{"formula": "TaW(100) surface", "sg": "Fd-3m", "case": "outermost layer TaW, subsurface TaW", "xc": "DFT-r2SCAN", "work function φ [eV]": 3.94}